DFT (r2SCAN) predicts that an O atom (bonded to 1 In and 2 Zn; 2.92 Å from the defect) at an O vacancy with one H 2.4 Å away (charge -1; as H on metal; the missing O was bonded to 2 In, 1 Ga and 1 Zn; the metals nearest to the vacant site are In at 1.7 Å, Ga at 1.9 Å, Zn at 2.3 Å, In at 2.6 Å and Zn at 3.4 Å) in a-InGaZnO (In:Ga:Zn = 1:3:6) (remark: such values missed their lab check; a learned potential made the glass; it may ionize in a larger cell; metals trap two of the electrons, and in HSE06 such forms are almost never as stable as charge +1) has a quadrupole coupling C_Q of ¹⁷O of 5.26 MHz and a field-gradient asymmetry η of 0.36.